When gaseous ZrClBr2 (name: dibromochlorozirconium) is calculated with G0W0@ωB97X-D3(BJ)//ωB97X-D3(BJ) (remark: not checked against measurements), the BE of occupied level 7 (levels counted from the highest, degeneracies grouped) is 12.7 eV, the BE of occupied level 8 (levels counted from the highest, degeneracies grouped) is 13.4 eV, the BE of occupied level 9 (levels counted from the highest, degeneracies grouped) is 23.8 eV, the BE of occupied level 10 (levels counted from the highest, degeneracies grouped) is 24.7 eV, the BE of occupied level 11 (levels counted from the highest, degeneracies grouped) is 38.0 eV and the BE of occupied level 12 (levels counted from the highest, degeneracies grouped) is 38.6 eV.
We ran G0W0@ωB97X-D3(BJ)//ωB97X-D3(BJ) on gaseous WHF3 (name: trifluorohydridotungsten) (remark: not checked against measurements) and found that its BE of occupied level 7 (levels counted from the highest, degeneracies grouped) is 17.0 eV, its BE of occupied level 8 (levels counted from the highest, degeneracies grouped) is 36.6 eV and its BE of occupied level 9 (levels counted from the highest, degeneracies grouped) is 37.2 eV.
We ran G0W0@ωB97X-D3(BJ)//ωB97X-D3(BJ) on gaseous Rh(hfac)(CO) (name: carbonyl(hexafluoroacetylacetonato)rhodium) (remark: not checked against measurements) and found that its BE of occupied level 7 (levels counted from the highest, degeneracies grouped) is 12.7 eV, its BE of occupied level 8 (levels counted from the highest, degeneracies grouped) is 14.5 eV, its BE of occupied level 9 (levels counted from the highest, degeneracies grouped) is 15.0 eV, its BE of occupied level 10 (levels counted from the highest, degeneracies grouped) is 15.1 eV, its BE of occupied level 11 (levels counted from the highest, degeneracies grouped) is 15.5 eV and its BE of occupied level 12 (levels counted from the highest, degeneracies grouped) is 15.6 eV.
When gaseous S(NH2)2 (name: diamidosulfur) is calculated with G0W0@ωB97X-D3(BJ)//ωB97X-D3(BJ), the BE of occupied level 7 (levels counted from the highest, degeneracies grouped) is 17.7 eV.
When gaseous RhCp(CNMe) (name: (cyclopentadienyl)(methyl isocyanide)rhodium) is calculated with G0W0@ωB97X-D3(BJ)//ωB97X-D3(BJ) (remark: not checked against measurements; a ground state's spin is unsure), the BE of occupied level 7 (levels counted from the highest, degeneracies grouped) is 8.4 eV, the BE of occupied level 8 (levels counted from the highest, degeneracies grouped) is 8.8 eV, the BE of occupied level 9 (levels counted from the highest, degeneracies grouped) is 9.5 eV, the BE of occupied level 10 (levels counted from the highest, degeneracies grouped) is 10.0 eV, the BE of occupied level 11 (levels counted from the highest, degeneracies grouped) is 12.3 eV and the BE of occupied level 12 (levels counted from the highest, degeneracies grouped) is 12.6 eV.
When gaseous LaCl2(OtBu) (name: (tert-butoxo)dichlorolanthanum) is calculated with G0W0@ωB97X-D3(BJ)//ωB97X-D3(BJ) (remark: not checked against measurements), the BE of occupied level 7 (levels counted from the highest, degeneracies grouped) is 13.1 eV, the BE of occupied level 8 (levels counted from the highest, degeneracies grouped) is 13.4 eV, the BE of occupied level 9 (levels counted from the highest, degeneracies grouped) is 14.2 eV, the BE of occupied level 10 (levels counted from the highest, degeneracies grouped) is 15.6 eV, the BE of occupied level 11 (levels counted from the highest, degeneracies grouped) is 15.8 eV and the BE of occupied level 12 (levels counted from the highest, degeneracies grouped) is 18.2 eV.
When gaseous Hmmp (name: 1-methoxy-2-methyl-2-propanol) is calculated with G0W0@ωB97X-D3(BJ)//ωB97X-D3(BJ), the BE of occupied level 7 (levels counted from the highest, degeneracies grouped) is 14.8 eV, the BE of occupied level 8 (levels counted from the highest, degeneracies grouped) is 14.9 eV, the BE of occupied level 9 (levels counted from the highest, degeneracies grouped) is 15.7 eV, the BE of occupied level 10 (levels counted from the highest, degeneracies grouped) is 16.7 eV, the BE of occupied level 11 (levels counted from the highest, degeneracies grouped) is 16.8 eV and the BE of occupied level 12 (levels counted from the highest, degeneracies grouped) is 17.3 eV.